DFT results

compound	space group	case	theory	remark	result	experimental value
Sn4PdLi	I4/mcm	(114) surface	r2SCAN+rVV10	-	E_surf 0.59 J/m^2	-
AlAg2Sr2	Fdd2	V_Sr^{0} defect, Sr-rich	DFT-r2SCAN	-	defect formation energy 1.61 eV	-
UOs2Si2	I4/mmm	-	DFT-r2SCAN	-	net spin moment 0.00 μB per atom	-
Ni4MgO8	R-3m	(01-12) surface	r2SCAN+U	may be polar	E_surf 1.18 J/m^2	-
TiAsTe	Immm	-	DFT-PBEsol	-	shear modulus μ 74 GPa; Young's modulus E 177 GPa	-
sulvanite VCu3S4	-	-	DFT-r2SCAN	-	bulk modulus B0 47 GPa	-
Al4ZnCu15	P4/mmm	(100) surface	DFT-r2SCAN	-	E_surf 1.72 J/m^2	-
Zn2TeSe	P3m1	-	r2SCAN+rVV10	-	calculated smallest direct gap 1.00 eV	ZnSe0.5Te0.5 (alloy, F-43m): band gap 2.3 eV
Nb6AuSb	Pm-3	-	DFT-r2SCAN	-	E_f -0.19 eV atom⁻¹	-
Cd2Ag3Ba	P6/mmm	(21-30) surface	DFT-r2SCAN	-	vacuum work function 3.04 eV	-
Tc2HfPa	Fm-3m	(210) surface	r2SCAN+rVV10	-	vacuum work function 3.61 eV	-
stannite Cu2HgGeTe4	I-42m	-	r2SCANh	-	E_f -0.19 eV atom⁻¹	-
Ir5Nb	Cmmm	-	DFT-r2SCAN	-	E_f -0.42 eV atom⁻¹	-
Pt5Sc4Sr	P4/mmm	-	DFT-r2SCAN	-	E_f -1.22 eV atom⁻¹	-
ordered Hf0.5Ti0.5O2	P-1	Zn_i defect	the study of a defect (r2SCAN, against HSE06's band edges)	-	defect formation energy (DFE) with EF at the center of the band gap, under defect-favoring growth conditions 0.43 eV; midgap interstitial formation energy E_form relative to the elemental phase 0.43 eV	-
Zn3TeSe2	Cc	(101) surface	r2SCAN+rVV10	-	E_surf 0.50 J/m^2	-
SnZnAsP	I212121	N_i defect	the study of a defect (r2SCAN, against HSE06's band edges)	-	defect formation energy (DFE) with EF at the center of the band gap, under defect-favoring growth conditions 3.35 eV; midgap interstitial formation energy E_form relative to the elemental phase 2.32 eV	-
CdNa2SiO4	I-42m	-	DFT-r2SCAN	-	bulk modulus B0 86 GPa	-
K3OBr	Pm-3m	-	derived from HSE06, and from the study of self-trapping (r2SCAN, with the carrier's self-interaction removed), with any spin-orbit correction	-	calculated conduction band minimum relative to the small hole polaron level, with any spin-orbit correction to Eg 1.08 eV	-
Al4GeS4	F-43m	-	DFT-HSE06	-	calculated smallest direct gap 3.70 eV; calculated E_gap with SO coupling 3.66 eV	-
Rh3NiCe2	R-3m	(11-20) surface	DFT-r2SCAN	-	vacuum work function 3.55 eV	-
anorpiment (As2S3)	P-1	-	DFT-HSE06	-	calculated smallest direct gap 2.89 eV	As2S3 (phase not stated): smallest direct gap 2.8 eV (single crystal, absorption)
Zr2BiO2	I4/mmm	(001) surface	DFT-r2SCAN	on (001), next to O and Zr	r2SCAN activation energy for H2 dissociation from the gas phase 1.182 eV; r2SCAN dissociative adsorption energy of H2 (adjacent fragments) 0.85 eV; transition-state energy ETS for dissociative adsorption of H2 (r²SCAN) 1.18 eV	-
A15 V3As	Pm-3n	(111) surface	DFT-r2SCAN	-	vacuum work function 3.93 eV	-